When Cs₂CoP₄O₁₂ in P2₁/c is calculated with HSE06, the maximum magnitude of the atomic-sphere moment μ(Co) is 2.66 Bohr magnetons.
We ran r2SCAN on A15 Mo₃Ge and found that its reflectivity for light of wavelength 450 nm is 61 %, its reflectivity for light of wavelength 550 nm is 58 %, its reflectivity for light of wavelength 633 nm is 58 % and its reflectivity for light of wavelength 650 nm is 58 %.
We ran r2SCAN shifted to the HSE06 gap with spin–orbit coupling on Bi₇O₅F₁₁ in C2 and found that its refractive index n_b at 589 nm is 2.02, its RI at 589 nm (vibration direction 12° from a) is 2.08 and its refractive index n for 589 nm light polarised at 18° to the c axis is 2.15.
When Yb₂Co₁₇ in P6₃/mmc is calculated with r2SCAN, the E_form is -0.03 eV atom⁻¹.